Simulation summary

crystal  symmetry  theory  wavelength of the reflectance dip [nm]  reflectivity at the dip [%]
La5Ge3P  No. 193  r2SCAN meta-GGA  740  40
Ru2InSn  No. 225  r2SCAN meta-GGA  460  38
Y5GeBi4  I4/m  r2SCAN+rVV10  520  33
Mg4HfPt15  No. 123  r2SCAN meta-GGA  650  56
Ti2CrNiRh2Al2  P-4m2  r2SCAN meta-GGA  460  47
Fe2Pt  No. 227  r2SCAN meta-GGA  570  53
BaScSb  No. 129  r2SCAN+rVV10  580  25
CaCoRuC2  No. 119  r2SCAN meta-GGA  460  36
Hf3PtAl3Ge2  P-62m  r2SCAN meta-GGA  470  43
PaNi2H6  No. 191  r2SCAN meta-GGA  670  36
Zr3Ru4Zn  R-3m  r2SCAN meta-GGA  700  45
Ba2Pd6SiSb  No. 166  r2SCAN meta-GGA  670  44
LaCu3Si  Cmcm  r2SCAN meta-GGA  470  41
In3Se2  No. 43  r2SCAN+rVV10  490  48
Sc4PTe3  No. 65  r2SCAN meta-GGA  460  26
Tm5S7  C2/m  r2SCAN meta-GGA  580  14
Y3Mg3Pt2Ga  No. 189  r2SCAN meta-GGA  400  47
Ba5Zn4Al  No. 123  r2SCAN meta-GGA  670  54
Ni2ZnGa  No. 123  r2SCAN meta-GGA  400  28
Sr3Zn2Ge2  C2/m  r2SCAN meta-GGA  420  40
B2 MgAg  Pm-3m  r2SCAN meta-GGA  630  63
ScPd5B  P4/mmm  r2SCAN meta-GGA  610  47
NbCoAuZn  No. 99  r2SCAN meta-GGA  450  47
SrRhGe3  No. 107  r2SCAN meta-GGA  500  41
Mg2PdCu  No. 123  r2SCAN meta-GGA  530  60
CaLaMg2  P4/mmm  r2SCAN meta-GGA  610  54
Y5ZrRh6  Immm  r2SCAN meta-GGA  450  33
MgPd4In3  No. 139  r2SCAN meta-GGA  410  34
Ni5GeSb  P4/mmm  r2SCAN meta-GGA  440  41
NaRu2P2  No. 139  r2SCAN meta-GGA  450  40
Sc6Pd5Cu  No. 71  r2SCAN meta-GGA  440  22
ScNiIn2  No. 63  r2SCAN meta-GGA  480  46